Zn₃CdMgO₅ (R3m, rhombohedral), -3% isotropic strain within the (101̄0) plane by SevenNet-l3i5+D3(BJ) (machine-learned potential) => energy relative to the unstrained structure 12.26 meV atom⁻¹, avg. in-plane stress (+ = tension) -5.008 GPa
Ba2SrCaTi4O12 (I4/mmm), -3% biaxial strain in the (110) plane, other dimensions held by PBEsol (remark: doubtful) => energy relative to the unstrained structure 33.05 meV atom⁻¹